Calculated properties

ωB97X-D3(BJ) predicts that gaseous LaCl2(OSiMe3) (name: dichloro(trimethylsiloxo)lanthanum) has a lanthanum–chlorine distance (centre to ligand) of 2.619 Å, a R_La–O of 2.145 Å, a chlorine–lanthanum–chlorine angle of 121 °, a smallest Cl–La–O bond angle of 114 ° and a widest angle at lanthanum between La–Cl and La–O bonds of 115 °.